We ran PBEsol+D3(BJ) on the (1 0 0) face of BaAg$_{2}$GeS$_{4}$ [I222, orthorhombic] (10.0 Å slab) (remark: doubtful: a label or description may not fit the structure that was computed) and found that its electron affinity is 4.1 eV. We ran HSE06 hybrid DFT on HfZr5Al6 [Ima2] (far pair) (remark: doubtful: it includes the strain energy of another functional's geometry) and found that its interaction energy of the pair (negative for attraction) is 0.004 eV. When Zr3Pt4Si4 [Immm] is calculated with r2SCAN meta-GGA, the volume is 16 Å³/atom. When the (0 0 1) face of Zr$_{2}$MoSi$_{6}$ [C222, orthorhombic] (20.0 Å slab) is calculated with HISS+SOC, the work function is 3.3 eV. When the (1 1 0) face of Sc$_{3}$Se$_{2}$S$_{2}$ [C2/m, monoclinic] (3.5 Å slab) is calculated with rev-vdW-DF2 (remark: doubtful: it includes the strain energy of another functional's geometry), the surface energy is 0.9 J/m2. We ran r2SCAN meta-GGA on Sn incorporated on the Sb sublattice (site 1 of 2) in In$_{3}$GaSb$_{4}$ [C2, monoclinic] (substituted fraction x = 1/12) (remark: doubtful: the cells may differ in a second way, such as a distortion that only some of them made, so their differences needn't come from the stated change) and found that its substitution energy is 0.2 eV. We ran DFT-LDA on HfZr3Zn8 [P3m1] and found that its density of states within about 0.4 eV of the Fermi level is 0.974 states/eV per atom. When HfAuZn$_{4}$ [P6/mmm, hexagonal] is calculated with GGA-PBEsol, the volume is 15 Å³/atom. When the (1 1 0) face of TiTaNbRh [P4mm, tetragonal] (6.7 Å slab) is calculated with r2SCAN meta-GGA, the mean distance to the nearest neighbour is 2.682 Å, the distance between the film's outermost nuclei is 4.707 Å and the shortest distance between two atoms is 2.589 Å. When Ga incorporated on the Al sublattice (12-fold site) in Co$_{5}$Al$_{6}$ [C2/m, monoclinic] (substituted fraction x = 1/18) is calculated with GGA-PBEsol, the substitution energy is 0.3 eV. When O incorporated on the N sublattice in Ti$_{4}$GaN$_{2}$ [Cmcm, orthorhombic] (25% O-doped) is calculated with r2SCAN+SOC, the density of states within about 0.4 eV of the Fermi level is 0.490 states/eV per atom. We ran PBEsol+DMFT on Ni substituting for Zn (site 2 of 2) in MgZn3O4 [C2/m] (8.33% Ni) and found that its largest lasting moment of a d shell in the paramagnet is 1.911 μB and its largest instantaneous moment of a d shell is 1.936 μB. We ran HSE06 hybrid DFT on the (0001) face of Pt$_{6}$Ga$_{8}$Ge [R-3, rhombohedral] (10.5 Å slab) (remark: doubtful) and found that its density of states within about 0.2 eV of the Fermi level is 0.183 states/eV per atom. When the (3 1 1) face of L12 Pt$_{3}$Sn (4.8 Å slab) is calculated with r2SCAN meta-GGA, the mean distance to the nearest neighbour is 2.645 Å, the distance between the film's outermost nuclei is 3.868 Å and the shortest distance between two atoms is 2.604 Å. We ran MS1 on Mg6SeS5 [Pm] and found that its mean electron mass is 0.28 m_e. When Al incorporated on the Si sublattice (next to 4 Ir and 1 Si) in La$_{2}$Ir$_{3}$RhSi$_{4}$ [C222, orthorhombic] (substituted fraction x = 1/12) is calculated with r2SCAN meta-GGA, the lattice constant a is 5.849 Å, the lattice constant b is 5.851 Å, the lattice constant c is 10.38 Å, the mean distance from the doped site to its 5 nearest neighbours is 2.516 Å and the change in volume per atom is 0.612 %. We ran HSE06 hybrid DFT on the (1 0 0) face of Nb$_{8}$Sn [I4/mmm, tetragonal] (9.8 Å slab) and found that its computed band gap is 0.0 eV. We ran r2SCAN+rVV10 on the (11-20) face of MgPb$_{4}$S$_{2}$Se$_{3}$ [R3m, rhombohedral] (8.3 Å slab) (remark: doubtful: the cells may differ in a second way, such as a distortion that only some of them made, so their differences needn't come from the stated change) and found that its computed band gap is 1.8 eV. When the (010) surface of In5NP3As [Cm] (4.0 Å film) is calculated with HSE06 hybrid DFT, the computed band gap is 2.5 eV. We ran LDA+SOC on LaFeO3 [R-3c] and found that its net moment is 0.5 μB/atom. When LaFeO3 (orthorhombic perovskite, Pnma) is measured, the saturation moment per atom is 0.0088 μB (single crystal, in a saturating field, weak ferromagnetic moment of canted antiferromagnet, bulk). We ran GGA-PBEsol on Ni$_{3}$Sn$_{2}$Sb [Cmcm, orthorhombic] and found that its volume is 17 Å³/atom. When Li incorporated on the Mg sublattice in SrMg$_{2}$In$_{9}$ [P4/mmm, tetragonal] (substituted fraction x = 1/8) is calculated with GGA-PBEsol (remark: doubtful), the substitution energy is -0.4 eV. We ran GGA-PBEsol on a (110) surface slab of HfAuAg (thickness ≈ 8 Å, Hg substituted for the outermost Ag) and found that its density of states within about 0.2 eV of the Fermi level is 0.669 states/eV per atom. When a two-dimensional crystal of PoBiBr [P3m1, trigonal] (number of layers: 2) is calculated with rVV10, the cleavage energy is 0.5 J/m2. We ran r2SCAN meta-GGA on PtZnAg7 [Imm2] and found that its density is 11.28 g/cm³, its mean distance to the nearest neighbour is 2.780 Å, its lattice constant a is 4.086 Å, its lattice constant b is 8.591 Å, its lattice constant c is 8.519 Å and its mean distance from Zn to its 12 nearest neighbours is 2.848 Å. When the (100) surface of ZrS2 [P21/m] (9.6 Å film) is calculated with r2SCAN+rVV10, the electron affinity is 4.9 eV. We ran PET-MAD-S 1.6 (machine-learned potential) on Mg$_{2}$Cd$_{2}$HgTe$_{5}$ [Imm2, orthorhombic] and found that its volume is 35 Å³/atom. We ran HSE06 hybrid DFT on Cu$_{3}$Sn [I4/mmm, tetragonal] and found that its density of states within about 0.2 eV of the Fermi level is 0.184 states/eV per atom and its mean Fermi velocity is 11.74 10⁵ m/s. When the (11-20) face of Co$_{2}$BiO$_{6}$ [P-31m, trigonal] (4.9 Å slab) is calculated with HSE06 hybrid DFT (remark: doubtful), the electron affinity is 6.3 eV. When WTiO$_{4}$ [P2$_{1}$, monoclinic] is calculated with GGA-PBEsol, the lowest optical phonon at the zone centre (negative if imaginary) is 144.9 cm⁻¹. We ran HSE06 hybrid DFT on the (1 1 0) face of Co$_{2}$NiB [I-4, tetragonal] (11.8 Å slab) (remark: doubtful: the cells may differ in a second way, such as a distortion that only some of them made, so their differences needn't come from the stated change) and found that its density of states within about 0.2 eV of the Fermi level is 0.145 states/eV per atom and its spin polarisation near the Fermi level is 68.26 %. We ran HSEsol on HfN [P6$_{3}$/mmc, hexagonal] and found that its density of states within about 0.4 eV of the Fermi level is 0.200 states/eV per atom.